Calculated properties

Within MACE-MPA-0 (machine-learned potential), AlNO$_4$ in P2$_1$, monoclinic is found to have a heat of formation of -1.1 eV atom⁻¹. MgZn3O4 in P3m1 was studied in WC (remark: doubtful: it includes the strain energy of another functional's geometry), where its heat of formation equals -1.9 eV atom⁻¹. Cd$_2$HfSnO$_6$ in C2/m, monoclinic was studied in LDA, where its heat of formation equals -2.2 eV atom⁻¹. NbNiSi in F-43m, cubic was studied in LAK, where its heat of formation equals -0.3 eV atom⁻¹. In6NP3Sb2 in P3m1 was studied in MACE-MPA-0 (machine-learned potential), where its heat of formation equals 0.0 eV atom⁻¹. InGa$_2$As$_2$Sb in I-4m2, tetragonal was studied in PET-OMat-S (machine-learned potential), where its heat of formation equals -0.2 eV atom⁻¹. Within PBE, GeGa$_2$Te$_4$ in I-4m2, tetragonal is found to have a heat of formation of -0.1 eV atom⁻¹. Fe3NiP4 in Pm was studied in rSCAN (remark: doubtful: it includes the strain energy of another functional's geometry), where its heat of formation equals -0.4 eV atom⁻¹. LaMnCuIr2As12 in P-1 was studied in SevenNet-0 (machine-learned potential), where its heat of formation equals -0.4 eV atom⁻¹. Within PBEsol, In$_3$Li$_5$O$_4$ in Cm, monoclinic is found to have a heat of formation of -1.3 eV atom⁻¹. NbZrCrN3 in I4mm was studied in optB88-vdW (remark: doubtful: it includes the strain energy of another functional's geometry), where its heat of formation equals -1.2 eV atom⁻¹. Within PBEsol, K$_2$AgTiF$_6$ in Fm-3m, cubic (remark: doubtful: the cells may be in different spin or electronic states, so their differences needn't come from the stated change) is found to have a heat of formation of -2.6 eV atom⁻¹. Hf$_3$S$_4$Se$_2$ in P-3m1, trigonal (P-3m1 order with 33% unlike pairs) was studied in PBE+D3(BJ), where its heat of formation equals -1.6 eV atom⁻¹. silver tungstate in Fd-3m, cubic was studied in PBEsol, where its heat of formation equals -1.2 eV atom⁻¹. When Ag2WO4 (phase not stated) is measured, the formation enthalpy is -221.2 kcal/mol, or -1.37 eV/atom (298 K). Within MS2, ordered In$_{0.5}$Ga$_{0.5}$AlSe$_3$ in Cm, monoclinic (remark: doubtful: it includes the strain energy of another functional's geometry) is found to have a heat of formation of -0.7 eV atom⁻¹. Within PBE, ordered Hf$_{0.2}$Zr$_{0.8}$N in R-3m, rhombohedral is found to have a heat of formation of -1.8 eV atom⁻¹.